K4Cu2SbAs in Amm2 | HSE06 | theoretical electronic band gap 1.74 eV
SrFe2(SO3)4 in P2/m | HSE06 | theoretical electronic band gap 2.88 eV
Fe2Ni7 in P-62m | r2SCAN | theoretical electronic band gap 0.00 eV
Ag2CuBr4 in I-42m | HSE06 | theoretical electronic band gap 1.44 eV
Tl2PbNi2O6 in C2/m | HSE06 | theoretical electronic band gap 0.00 eV
Rb4LiCu3F12 in I4/mmm | r2SCAN | theoretical electronic band gap 0.44 eV
Rb2TcBr5F in I4mm | HSE06 | theoretical electronic band gap 2.86 eV
LaFeO4 in I41/amd | r2SCAN+U | theoretical electronic band gap 0.46 eV
ordered Sr0.5Ca1.5Pb in Pmc21 | r2SCAN | theoretical electronic band gap 0.48 eV
FrAmS2 in R-3m | HSE06 | theoretical electronic band gap 1.42 eV
C7H10N2O2 in P-1 | HSE06 | theoretical electronic band gap 5.86 eV
Fe(H3PO4)2(H2PO4)2 in P-1 | r2SCAN+U+rVV10 | theoretical electronic band gap 3.74 eV
Bi2NiO6 in Pnnm | HSE06 | theoretical electronic band gap 0.62 eV
Cs2CrCl4 in I4/mmm | HSE06 | theoretical electronic band gap 0.96 eV
NiSiF6 in R-3 | GW (G0W0 from r2SCAN) | theoretical electronic band gap 8.88 eV
C11H16N2O2S in P-1 | HSE06 | theoretical electronic band gap 4.29 eV
MgNb4VO12 in P1 | r2SCAN+U | theoretical electronic band gap 0.54 eV
RaLaF5 in C2/c | HSE06 | theoretical electronic band gap 8.95 eV
Sr4P2O in P21/m | HSE06 | theoretical electronic band gap 1.03 eV
Ni3(O2)4 in R-3 | HSE06 | theoretical electronic band gap 0.00 eV
Rb3CaCe2S6 in C2/m | HSE06 | theoretical electronic band gap 0.32 eV
Y6SiTe3S2 in C2/m | HSE06 | theoretical electronic band gap 0.00 eV
Ba3RhO6 in C2/m | HSE06 | theoretical electronic band gap 1.30 eV
La2Pt4Zn3Sn in P-4m2 | r2SCAN | theoretical electronic band gap 0.00 eV
K4NaU3O12 in Im-3m | HSE06 | theoretical electronic band gap 0.00 eV
GdInTeO6 in P312 | HSE06 | theoretical electronic band gap 4.55 eV
Ba2NF in P-3m1 | r2SCAN | theoretical electronic band gap 1.83 eV
Hf5TiC6 in C2/m | r2SCAN | theoretical electronic band gap 0.00 eV
Sr3Cr2O8 in C2 | HSE06 | theoretical electronic band gap 2.28 eV
CuAmOTe in P4/nmm | HSE06 | theoretical electronic band gap 0.29 eV
CaMg2As2 in P-3m1 | HSE06 | theoretical electronic band gap 1.91 eV
K2Cu(SO4)2·6H2O in P21/c | HSE06 | theoretical electronic band gap 4.52 eV